DFT results

Al2Ge5O13 (space group P2/m) / G0W0 from r²SCAN, before the exciton / calculated Eg (G0W0, no excitonic correction): 5.06 eV
Na-Au compound Na2Au (space group I4/mcm) / r²SCAN+rVV10 / net magnetization: 0.00 μB per atom
NaGeB3 (space group R-3m) / DD-r²SCANH with spin-orbit coupling / DD-r²SCANH direct–fundamental gap difference Eg,dir − Eg: 0.26 eV
BaHfV2O8 (barium hafnium vanadium oxide) (space group C2/m), (101) surface / r²SCAN / specific surface energy: 0.54 J m⁻²